[DFT-HSE06] monoclinic Li8TeSe3O16 (P2): enthalpy of formation = -1.40 eV atom⁻¹
[r2SCAN+rVV10] rhombohedral In3S4 (R-3m): enthalpy of formation = -0.76 eV atom⁻¹
[MACE-MPA-0 (machine-learned potential)] Ag2InGaSeTe3 (Cm), Cm order with 50% unlike pairs: enthalpy of formation = -0.32 eV atom⁻¹
[DFT-r2SCAN] orthorhombic In4AlAs3Sb2 (Imm2): enthalpy of formation = -0.33 eV atom⁻¹
[PET-OMat-S (machine-learned potential)] cubic CoAg7 (Fm-3m) (remark: not the ground state): enthalpy of formation = 0.18 eV atom⁻¹
[DFT (LDA)] monoclinic C3H3IN2O3 (P21/m): enthalpy of formation = -0.28 eV atom⁻¹
[DFT (LDA)] LiAgAl2Se4 (I-4) (remark: doubtful: it includes the strain energy of another functional's geometry): enthalpy of formation = -0.82 eV atom⁻¹
[PET-OMat-S (machine-learned potential)] Ag6Cu2Zn (Fmmm): enthalpy of formation = 0.02 eV atom⁻¹
[DFT (LDA)] tetragonal Ti2NbMn3 (P4/mmm): enthalpy of formation = -0.26 eV atom⁻¹
[DFT-r2SCAN] rhombohedral B5NAs4 (R3m): enthalpy of formation = 0.05 eV atom⁻¹
[DFT (LDA)] trigonal HfTaSe4 (P-3m1): enthalpy of formation = -1.04 eV atom⁻¹
[DFT (LDA)] tetragonal PtPdGeSi (P4mm): enthalpy of formation = -0.51 eV atom⁻¹
[r2SCAN+rVV10] TaIr2 (Fd-3m): enthalpy of formation = -0.23 eV atom⁻¹
[MS-B86bl] monoclinic TaW3S5Te3 (Pm) (remark: doubtful: it includes the strain energy of another functional's geometry): enthalpy of formation = -0.49 eV atom⁻¹
[DFT-PBEsol] Mg4La2PtZn (Amm2): enthalpy of formation = -0.42 eV atom⁻¹
[DFT-PBEsol] monoclinic Y4PSe2O (P2/m): enthalpy of formation = -2.04 eV atom⁻¹
[HSE06+D3(BJ)] monoclinic HfZrSeO5 (Pm) (remark: doubtful: it includes the strain energy of another functional's geometry): enthalpy of formation = -2.48 eV atom⁻¹
[DFT-PBEsol] tetragonal VFe5Al4 (P4/mmm): enthalpy of formation = -0.39 eV atom⁻¹
[PET-OMat-S (machine-learned potential)] orthorhombic Y2TiNb3Ge4 (C222): enthalpy of formation = -0.64 eV atom⁻¹
[r2SCAN+rVV10] orthorhombic In4GaB2As7 (Imm2) (remark: doubtful: it includes the strain energy of another functional's geometry): enthalpy of formation = -0.10 eV atom⁻¹
[rev-vdW-DF2] trigonal GeHf4S7Se3 (P3m1): enthalpy of formation = -1.35 eV atom⁻¹
[DFT-r2SCAN] MgCuSSe (R3m): enthalpy of formation = -0.80 eV atom⁻¹
[SCAN] MgCd4Zn3Te8 (P3m1) (remark: doubtful: it includes the strain energy of another functional's geometry): enthalpy of formation = -0.52 eV atom⁻¹
[DFT-r2SCAN] cubic Ag12In3Bi (Im-3m): enthalpy of formation = 0.00 eV atom⁻¹
[DFT-PBEsol] ZrGeO4 (C2/m): enthalpy of formation = -2.57 eV atom⁻¹
[DFT-r2SCAN] Ta3ZrW2C3 (P3m1): enthalpy of formation = -0.50 eV atom⁻¹
[DFT-r2SCAN] tetragonal Ag12AuIn3 (P4/mmm): enthalpy of formation = -0.05 eV atom⁻¹
[PET-OMat-S (machine-learned potential)] orthorhombic MgZn2SSe2 (Cmc21): enthalpy of formation = -0.93 eV atom⁻¹
[DFT-PBEsol] rhombohedral CaCuF6 (R-3): enthalpy of formation = -2.11 eV atom⁻¹
[WC] MoCr2Ge (Ama2) (remark: doubtful: it includes the strain energy of another functional's geometry): enthalpy of formation = -0.07 eV atom⁻¹
[DFT-r2SCAN] tetragonal ZrIrAs (P4/nmm): enthalpy of formation = -0.60 eV atom⁻¹
[r2SCAN+D4] orthorhombic C2N2Te (Cmce): enthalpy of formation = 0.66 eV atom⁻¹